| Crystal | Space group | System | Method | Remark | E$_f$ [eV] |
|---|---|---|---|---|---|
| Ge$_3$Si$_2$C$_3$ | Fmm2, No. 42 | neutral vacancy on the Si sublattice (V$_{Si}$), 64 atoms per supercell, pure elements as reference | MACE-MPA-0 (machine-learned potential) | - | 1.39 |
| Hf$_4$SnSe$_{10}$ | C2/m, No. 12 | neutral vacancy on the Se sublattice (V$_{Se}$) (site 2 of 5), 30 atoms per supercell, pure elements as reference | rVV10 | - | 1.94 |
| K$_2$PdNiH$_6$ | P$\bar{3}$m1, No. 164 | neutral Ni self-interstitial (Ni$_{i}$), 30 atoms per supercell, pure elements as reference | r2SCAN+rVV10 | - | 1.31 |
| CaTi$_2$Ir$_3$ | P4/mmm, No. 123 | neutral vacancy on the Ca sublattice (V$_{Ca}$), 54 atoms per supercell, pure elements as reference | PET-OMat-S (machine-learned potential) | - | 1.71 |
| Ti$_3$Ta$_3$C$_4$Si$_2$ | P$\bar{3}$m1, No. 164 | neutral N at an interstitial site (N$_{i}$), 48 atoms per supercell, pure elements as reference | HSE06 | doubtful: it includes the strain energy of another functional's geometry | -1.12 |
| ordered W$_{0.25}$Mo$_{0.75}$S$_{0.5}$Te$_{1.5}$ | Imm2, No. 44 | neutral Te antisite on the Mo site (Te$_{Mo}$) (next to 6 Te), 24 atoms per supercell, pure elements as reference | r2SCAN+rVV10 | - | 3.47 |
| La8Ge3Se5 | R-3m | neutral Ge vacancy, 32-atom cell, from the pure elements | r2SCAN+SOC | doubtful: it includes the strain energy of another functional's geometry | 2.89 |
| Mg6CdZnO8 | C2/m | neutral F interstitial, 32-atom cell, from the pure elements | HSE06 | - | 0.87 |
| ordered PtS$_{0.5}$Se$_{0.5}$ | P$\bar{4}$m2, No. 115 | neutral vacancy on the S sublattice (V$_{S}$), 32 atoms per supercell, pure elements as reference | MACE-MPA-0 (machine-learned potential) | - | 3.11 |
| TiAlNb$_2$C$_4$ | P$\bar{1}$, No. 2 | neutral vacancy on the Ti sublattice (V$_{Ti}$), 32 atoms per supercell, pure elements as reference | PET-MAD-S 1.6 (machine-learned potential) | - | 7.68 |
| Y$_4$C$_2$Te | P2$_1$/m, No. 11 | neutral vacancy on the Te sublattice (V$_{Te}$), 28 atoms per supercell, pure elements as reference | r2SCAN | - | 4.09 |
| SnGe$_5$SSe$_5$ | Pm, No. 6 | neutral vacancy on the Se sublattice (V$_{Se}$) (site 5 of 5), 24 atoms per supercell, pure elements as reference | MS-B86bl | doubtful: it includes the strain energy of another functional's geometry | 2.12 |